{"compound": "monoclinic CdGaSiN₃", "space_group": "Cc, monoclinic", "method": "MACE-MPA-0 (machine-learned potential)", "softest optical mode frequency at q = 0 (negative if unstable) [1/cm]": 106.3}
{"compound": "KBi2NbS6", "space_group": "C2/m", "method": "SevenNet-0 (machine-learned potential)", "softest optical mode frequency at q = 0 (negative if unstable) [1/cm]": 21.05}
{"compound": "cubic InNiSb", "space_group": "F4̄3m, cubic", "method": "DFT-LDA", "softest optical mode frequency at q = 0 (negative if unstable) [1/cm]": 151.1}
{"compound": "tetragonal MgGa₆Al", "space_group": "P4/mmm, tetragonal", "method": "HSEsol", "softest optical mode frequency at q = 0 (negative if unstable) [1/cm]": 38.84}
{"compound": "tetragonal MnNi₂Al", "space_group": "P4/mmm, tetragonal", "method": "r2SCAN meta-GGA", "softest optical mode frequency at q = 0 (negative if unstable) [1/cm]": 195.4}
{"compound": "trigonal Cd₃Zn₃SeTe₅", "space_group": "P3m1, trigonal", "method": "PET-MAD-S 1.6 (machine-learned potential)", "softest optical mode frequency at q = 0 (negative if unstable) [1/cm]": 21.11}
{"compound": "K2TeO4", "space_group": "I4/mmm", "method": "SevenNet-0 (machine-learned potential)", "softest optical mode frequency at q = 0 (negative if unstable) [1/cm]": 130.4}
{"compound": "tetragonal Hf₂Ir₂Co₂InPb", "space_group": "P4̄m2, tetragonal", "method": "PET-OMat-S (machine-learned potential)", "softest optical mode frequency at q = 0 (negative if unstable) [1/cm]": 67.52}
{"compound": "9R-BaGeO₃", "space_group": "R3̄m, rhombohedral", "method": "DFT (PBEsol)", "softest optical mode frequency at q = 0 (negative if unstable) [1/cm]": 72.92, "direction-averaged optical dielectric constant": 4.361, "directionally averaged long-wavelength refractive index": 2.088, "extraordinary minus ordinary refractive index": 0.040, "observed": "BaGeO3 (hexagonal): refractive index = 1.726 (at 589 nm, greatest principal value)"}
{"compound": "monoclinic C₆H₁₁F₆N₂P", "space_group": "P2₁/c, monoclinic", "method": "rVV10", "softest optical mode frequency at q = 0 (negative if unstable) [1/cm]": 24.42}
{"compound": "hexagonal AuNi₄In", "space_group": "P6̄m2, hexagonal", "method": "SevenNet-l3i5 (machine-learned potential)", "softest optical mode frequency at q = 0 (negative if unstable) [1/cm]": -62.96}
{"compound": "orthorhombic C₅H₅Br₂N", "space_group": "Pca2₁, orthorhombic", "system": "at 1.5 GPa", "method": "rVV10", "softest optical mode frequency at q = 0 (negative if unstable) [1/cm]": 20.24}
{"compound": "TaZr2C", "space_group": "Cmmm", "method": "DFT (PBEsol)", "softest optical mode frequency at q = 0 (negative if unstable) [1/cm]": 128.0}
{"compound": "tetragonal SiH₈", "space_group": "I4̄m2, tetragonal", "system": "at 0.5 GPa", "method": "vdW-DF-C09", "softest optical mode frequency at q = 0 (negative if unstable) [1/cm]": 27.55}
{"compound": "rhombohedral Ag₅Ge", "space_group": "R32, rhombohedral", "method": "DFT (PBEsol)", "softest optical mode frequency at q = 0 (negative if unstable) [1/cm]": 58.06}
{"compound": "orthorhombic ScPtPdCu", "space_group": "Pmmm, orthorhombic", "method": "DFT (PBEsol)", "softest optical mode frequency at q = 0 (negative if unstable) [1/cm]": 128.1}
{"compound": "triclinic AuBiS", "space_group": "P1, triclinic", "method": "DFT (PBEsol)", "softest optical mode frequency at q = 0 (negative if unstable) [1/cm]": 15.29}
{"compound": "MgSnPBi", "space_group": "I212121", "method": "PET-OMat-S (machine-learned potential)", "softest optical mode frequency at q = 0 (negative if unstable) [1/cm]": 54.36}
{"compound": "tetragonal CrRh₂", "space_group": "I4/mmm, tetragonal", "method": "HSE12s", "softest optical mode frequency at q = 0 (negative if unstable) [1/cm]": 130.5}
{"compound": "monoclinic HfSn₂S₄Se₂", "space_group": "Cm, monoclinic", "method": "PET-MAD-S 1.6+D3(BJ) (machine-learned potential)", "softest optical mode frequency at q = 0 (negative if unstable) [1/cm]": 42.50}
{"compound": "orthorhombic Zr₂N₂BrI", "space_group": "Pmm2, orthorhombic", "method": "PET-OMAD-S+D3(BJ) (machine-learned potential)", "softest optical mode frequency at q = 0 (negative if unstable) [1/cm]": 45.54}
{"compound": "orthorhombic PdTa₂O₆", "space_group": "Cmmm, orthorhombic", "method": "SevenNet-0 (machine-learned potential)", "softest optical mode frequency at q = 0 (negative if unstable) [1/cm]": -105.9}
{"compound": "orthorhombic K₂TlBr₃", "space_group": "Immm, orthorhombic", "method": "r2SCAN meta-GGA", "softest optical mode frequency at q = 0 (negative if unstable) [1/cm]": 39.21}
{"compound": "Mg6CuGa2", "space_group": "P-62m", "method": "SevenNet-l3i5 (machine-learned potential)", "softest optical mode frequency at q = 0 (negative if unstable) [1/cm]": 61.19}
{"compound": "rhombohedral ZnGaSbS", "space_group": "R3m, rhombohedral", "method": "PET-OMat-S (machine-learned potential)", "softest optical mode frequency at q = 0 (negative if unstable) [1/cm]": 53.23}
{"compound": "rhombohedral HgIn₄P₄S", "space_group": "R3m, rhombohedral", "method": "PET-OMat-S (machine-learned potential)", "softest optical mode frequency at q = 0 (negative if unstable) [1/cm]": 25.43}
{"compound": "monoclinic KGdSeS", "space_group": "P2/m, monoclinic", "method": "HSE06 hybrid DFT", "softest optical mode frequency at q = 0 (negative if unstable) [1/cm]": 66.44}
{"compound": "tetragonal FeRh₄AgGa₂", "space_group": "P4/mmm, tetragonal", "method": "PET-OMat-S (machine-learned potential)", "softest optical mode frequency at q = 0 (negative if unstable) [1/cm]": 79.89}
{"compound": "hexagonal Ti₂TaCu₆", "space_group": "P6/mmm, hexagonal", "method": "EAM (force field)", "softest optical mode frequency at q = 0 (negative if unstable) [1/cm]": -46.88}
{"compound": "monoclinic Pt₂Pd₅", "space_group": "C2/m, monoclinic", "method": "SevenNet-l3i5 (machine-learned potential)", "softest optical mode frequency at q = 0 (negative if unstable) [1/cm]": 89.19}
{"compound": "tetragonal MoFe₂AuN", "space_group": "P4/mmm, tetragonal", "method": "PET-OMat-S (machine-learned potential)", "softest optical mode frequency at q = 0 (negative if unstable) [1/cm]": 93.69}
{"compound": "orthorhombic In₄Co", "space_group": "Ibam, orthorhombic", "method": "DFT (PBEsol)", "softest optical mode frequency at q = 0 (negative if unstable) [1/cm]": 47.19}